Computed values

r2SCAN+rVV10 run on atomic Cl adsorbed on bare Si(111), with adatoms and rest atoms (2×2), coverage 0.65 per nm² (remark: this method missed its lab check; the gap nearly closes, so it's sensitive to the cell and method) finished: adsorption energy, defined as E(adsorbate/surface) − E(surface) − E(free adsorbate) = -4.03 eV, adsorption energy per half Cl2 molecule consumed, free Cl2 as reference = -2.72 eV
HSE06-D3//r2SCAN+rVV10 run on HCHO adsorbed on the amorphous SiO2 surface carrying 4.1 OH per square nanometre, molecular adsorbate, areal density 0.69 nm⁻² (remark: the same calculation in r2SCAN+rVV10 missed its lab check; one small patch, and a learned potential made the glass; the surface is metastable, as it has a lower form; at best metastable, as a reacted form is lower in r2SCAN+rVV10) finished: adsorption energy, defined as E(adsorbate/surface) − E(surface) − E(free adsorbate) = -0.74 eV
RPBE-D3//r2SCAN+rVV10 run on Mo(NMe2)4 adsorbed on amorphous Al2O3 with 7.2 OH per nm², molecular adsorbate, areal density 0.90 nm⁻² (remark: not checked against measurements; one small patch, and a learned potential made the glass; the surface is metastable, as it has a lower form; at best metastable, as a reacted form is lower in r2SCAN+rVV10) finished: adsorption energy, defined as E(adsorbate/surface) − E(surface) − E(free adsorbate) = -1.42 eV
ωB97M-V//r2SCAN+rVV10 run on NF3 on fluorinated monoclinic HfO2(-111) with 18.3 F/nm², molecular adsorbate, areal density 0.76 nm⁻² (remark: not checked against measurements; the surface is metastable, as it has a lower form) finished: adsorption energy, defined as E(adsorbate/surface) − E(surface) − E(free adsorbate) = -0.33 eV
optB88-vdW//rev-vdW-DF2 run on CO2 adsorbed on Ru(10-15) precovered with 8.9 O per nm², 1.35 nm² cell (remark: the same calculation in rev-vdW-DF2 missed its lab check on clean surfaces; the search may have missed a lower arrangement of the layer) finished: energy of adsorption (negative = exothermic) = -0.42 eV
ωB97M-V//r2SCAN+rVV10 run on Ti(OiPr)4 adsorbed on β-Si3N4(0001) with 6.0 OH and 6.0 NH per nm², molecular adsorbate, areal density 0.67 nm⁻² (remark: not checked against measurements; the surface is metastable, as it has a lower form) finished: adsorption energy, defined as E(adsorbate/surface) − E(surface) − E(free adsorbate) = -1.47 eV
RPBE//rev-vdW-DF2 run on BH3 adsorbed on Mo(110) precovered with 2.9 (CH3)3CN per nm², 1.75 nm² cell (remark: the same calculation in rev-vdW-DF2 missed its lab check on clean surfaces) finished: energy of adsorption (negative = exothermic) = -2.04 eV
RPBE run on HCl adsorbed on bare Rh(111), coverage 1.01 per nm², intact (remark: the same calculation in r2SCAN+rVV10 missed its lab check; at best metastable, as a reacted form is lower in r2SCAN+rVV10) finished: adsorption energy, defined as E(adsorbate/surface) − E(surface) − E(free adsorbate) = -0.03 eV